Computed values

| compound | space group | case | functional | bulk modulus [GPa] | expt. |
|---|---|---|---|---|---|
| hexagonal GdMgPt | P-62m | - | PBE | 80 | - |
| rhombohedral TiW4C5 | R-3m | ISPIN = 1 | r2SCAN | 374 | - |
| trigonal MgBeSi3C4 | P3m1 | - | PBE | 182 | - |
| monoclinic Na3AgCu2O6 | C2/m | - | r2SCAN+rVV10 | 75 | - |
| rhombohedral BaC6 | R-3m | - | r2SCAN | 145 | - |
| cubic LiNi2Si | Fm-3m | - | r2SCAN | 166 | - |
| PdPtCuZn | P4/mmm | - | r2SCAN | 187 | - |
| orthorhombic CsTi4Hg4 | Cmmm | - | r2SCAN | 38 | - |
| hexagonal ThCuSn | P6_3/mmc | - | r2SCAN | 98 | - |
| orthorhombic SrBeNCl | Cmce | - | r2SCAN | 68 | - |
| orthorhombic Ni2Be5N2 | Immm | - | PBE | 154 | - |
| Ga2SO2F4(SO4)2 | Cm | - | r2SCAN+rVV10 | 36 | - |
| Ti2GaN MAX phase | - | - | PBE | 158 | bulk modulus 189 GPa (anvil cell compression) |
| Mg2MnN3 | Cmc21 | - | r2SCAN | 114 | - |
| orthorhombic NbMnP | Pnma | ISPIN = 1 | PBE | 245 | - |
| tetragonal NaLuS2 | I4_1/amd | - | r2SCAN | 60 | - |
| hexagonal LaPdAs | P6_3/mmc | - | r2SCAN | 99 | - |
| tetragonal Ta3Os2C3 | I4/mmm | ISPIN = 1 | r2SCAN | 341 | - |
| tetragonal BaSrZr2O3N2 | P4/nmm | - | r2SCAN | 139 | - |
| hexagonal Li3La3SnSi2 | P-62m | - | r2SCAN | 51 | - |
| monoclinic PbU2O4Br4 | C2/m | - | r2SCAN+rVV10 | 34 | - |
| monoclinic Sc2FeSi2 | C2/m | ISPIN = 1 | r2SCAN | 127 | - |
| tetragonal V2Mo3Zn8Al7 | I4/mmm | - | r2SCAN | 141 | - |
| tetragonal LaMo4N5 | P4/mmm | ISPIN = 1 | r2SCAN | 245 | - |
| monoclinic Ta6Ni7Ir2Pt5 | Cm | - | r2SCAN | 260 | - |
| ScZr2P3 | P-3m1 | - | r2SCAN | 128 | - |
| hexagonal SmRu5 | P6/mmm | - | PBE | 187 | - |
| CaLa3Co3C3 | Amm2 | - | r2SCAN | 72 | - |
| T2-MgAl2C2 | - | - | r2SCAN | 144 | - |
| hexagonal LaNi3Be2 | P6/mmm | - | r2SCAN | 129 | - |
| monoclinic Eu2NbMoN4 | P2/m | - | PBE | 202 | - |
| BeAlB | P-62m | - | PBE | 148 | - |